We ran r2SCAN+rVV10 on monolayer MoSSe (S side down) on TiN(100) and found that its unrelaxed work of separation W_sep is 0.789 J m-2, its monolayer–substrate separation is 2.891 Å, its work function Φ of the contact is 2.868 eV and its vacuum level change (sheet-covered minus bare surface) is 0.975 eV.